Simulation summary

With vdW-DF-cx, we obtain for Ga2SeTe2 [R-3m, No. 166] a lowest optical phonon at the zone centre (negative if imaginary) of -67.47 cm⁻¹.

With PBE, we obtain for Ti3Co3GeSi2 [P-6, No. 174] a volume of 13.2 Å³ per atom.

Calculations on HfV5CN5 [P3m1] with PW91 yield a density of states within about 0.4 eV of the Fermi level of 0.670 states/eV per atom.

Calculations on rutile SnO2 [P4_2/mnm, No. 136] with PBEsol yield a lattice constant a of 4.770 Å, a lattice constant c of 3.213 Å, a density of 6.846 g/cm³ and a mean distance to the nearest neighbour of 2.066 Å. When it is measured, a = 4.738, c = 3.188 Å (rutile, 299 K, X-ray diffraction) and the density is 6.95 g/cm³ (298 K).

With PBE, we obtain for Ta2NbCrN4 [P3m1, No. 156] (under biaxial strain of -0.75% in the (11-20) plane) a strain normal to the (11-20) plane of 0.816 %.

With r2SCAN, we obtain for In3Al3As2Sb4 [P3m1] (remark: doubtful: the gap is so narrow that the bands may be crossed or inverted) a computed smallest direct gap of 0.062 eV.

Calculations on NbW3S8 [P-6m2, No. 187] (under biaxial strain of -2% in the (0001) plane) with PBE+D3(BJ) yield a density of states within about 0.4 eV of the Fermi level of 0.192 states/eV per atom, an energy relative to the unstrained cell of 13.45 meV/atom and a mean in-plane stress, positive in tension of -6.155 GPa.

Calculations on GeSi3C3Sn [Cm, No. 8] (under biaxial strain of +0.5% in the (100) plane) with r2SCAN yield a longest distance from Ge to its first shell of neighbours of 2.499 Å and a strain normal to the (100) plane of -0.135 %.

With LAK, we obtain for ordered Hf0.5Zr0.5O2 [Cmmm, No. 65] (remark: doubtful: it includes the strain energy of another functional's geometry) a formation energy of -3.86 eV per atom.

Calculations on V2W3C2N3 [Pm] with optB86b-vdW (remark: doubtful: it includes the strain energy of another functional's geometry) yield a formation energy of -0.69 eV per atom.

Calculations on Ca3AsSb [Pmm2, No. 25] (under biaxial strain of +2% in the (001) plane) with PBE (remark: doubtful) yield a static dielectric constant of 11.6.

With HSE06, we obtain for La2ScFeO6 [P4/mmm] (at 5 GPa) (remark: doubtful) a largest spin moment on one atom of 1.833 μB.

With MACE-MPA-0 (machine-learned potential), we obtain for Pb2AlTaO6 [P4/mmm] a formation energy of -2.35 eV per atom.

Calculations on LaAsP2 [C2/m, No. 12] (under biaxial strain of +1.5% in the (010) plane) with PBE yield a density of states within about 0.2 eV of the Fermi level of 0.441 states/eV per atom, an energy relative to the unstrained cell of 4.054 meV/atom and a mean in-plane stress, positive in tension of 1.923 GPa.

With r2SCAN+D3(BJ)-ATM, we obtain for a sheet of GaSe (+1.5% uniaxial strain in its plane, at right angles to a shortest lattice vector) an energy relative to the unstrained cell of 1.669 meV/atom and a uniaxial stress, positive in tension of 1.157 N/m.

Calculations on alpha-Si3N4 (ε = -2.4% along [11-20], all other strain components zero) with PET-OMat-S (machine-learned potential) yield an energy relative to the unstrained cell of 7.777 meV/atom and a uniaxial stress, positive in tension of -9.856 GPa.